Within GGA-PBEsol, Ti$_2$Zr$_2$C$_3$N (R-3m) is found to have a formation energy of -1.1 eV per atom.
Within PET-OMat-S (machine-learned potential), hexagonal TaB$_2$ is found to have a formation energy of -0.6 eV per atom. Experiment gives it a formation enthalpy of -50 kcal/mol (298 K).
Within rev-vdW-DF2, Bi$_6$SeS$_5$Te$_3$ (Cm) is found to have a formation energy of -0.3 eV per atom.
TaNb$_2$W$_3$Al$_2$ intermetallic (C2) was studied in SCAN (remark: doubtful: it includes the strain energy of another functional's geometry), where its formation energy equals -0.1 eV per atom.
Within r²SCAN, ordered Cd$_{0.2}$Mg$_{0.8}$O (I-4) is found to have a formation energy of -2.5 eV per atom.
the tin mercury selenide SnHg$_3$Se$_4$ (Pmn2$_1$) was studied in rev-vdW-DF2 (remark: doubtful: it includes the strain energy of another functional's geometry), where its formation energy equals -0.1 eV per atom.
the scandium silver germanide ScAgGe (P-62m) was studied in GGA-PBEsol, where its formation energy equals -0.6 eV per atom.
Pb$_7$SnS$_2$Se$_2$Te$_4$ (I4mm) was studied in PET-OMat-S (machine-learned potential), where its formation energy equals -0.4 eV per atom.
Within DFT-LDA, SrAgCu$_2$ intermetallic (R3m) (remark: doubtful: it includes the strain energy of another functional's geometry) is found to have a formation energy of 0.0 eV per atom.
Ti$_3$MnCo$_4$ intermetallic (Im-3m) was studied in PET-OMat-S (machine-learned potential), where its formation energy equals -0.4 eV per atom.
Mg$_6$SeS$_2$Te$_3$ (P31m) was studied in HSE, where its formation energy equals -1.2 eV per atom.
WRb$_2$ClI$_3$Br$_2$ (Cm) was studied in optB88-vdW (remark: doubtful: it includes the strain energy of another functional's geometry), where its formation energy equals -1.2 eV per atom.
VSn intermetallic (P6/mmm) was studied in SCAN+rVV10 (remark: doubtful: it includes the strain energy of another functional's geometry), where its formation energy equals -0.1 eV per atom.
Within DFT-LDA, CaSiN$_2$ (I-42d) (remark: doubtful: it includes the strain energy of another functional's geometry) is found to have a formation energy of -1.8 eV per atom.
TaW5Pt2 (P-4m2) was studied in HSE (remark: doubtful: it includes the strain energy of another functional's geometry), where its formation energy equals 0.0 eV per atom.
Within r²SCAN, Pd$_3$Au$_7$ intermetallic (C2/m) is found to have a formation energy of -0.1 eV per atom.
Within HSE06+D3(BJ), the copper rhodium iodide Cu$_2$RhI$_6$ (R-3) (remark: doubtful: it includes the strain energy of another functional's geometry) is found to have a formation energy of -0.6 eV per atom.
Within HSE, the tantalum tungsten molybdenum nitride TaW$_3$Mo$_2$N$_6$ (P3m1) (remark: doubtful: it includes the strain energy of another functional's geometry) is found to have a formation energy of -0.1 eV per atom.
Within HSE, GeSbTe$_3$ (R3m) (remark: doubtful: it includes the strain energy of another functional's geometry) is found to have a formation energy of 0.0 eV per atom.
Within vdW-DF2, the niobium tungsten selenide Nb$_3$WSe$_8$ (Cm) (remark: doubtful: it includes the strain energy of another functional's geometry) is found to have a formation energy of -0.6 eV per atom.
Within HSE, the strontium platinum tin arsenide SrPt$_2$SnAs (P2$_1$/m) (remark: doubtful: it includes the strain energy of another functional's geometry) is found to have a formation energy of -0.9 eV per atom.
the magnesium palladium oxide MgPdO$_3$ (R-3) was studied in r²SCAN, where its formation energy equals -1.6 eV per atom.
Within HSE, K3RbGe2I8 (Amm2) is found to have a formation energy of -1.1 eV per atom.
Within r2SCAN+D4, GaTeSiAs (P3m1) (remark: doubtful: it includes the strain energy of another functional's geometry) is found to have a formation energy of -0.2 eV per atom.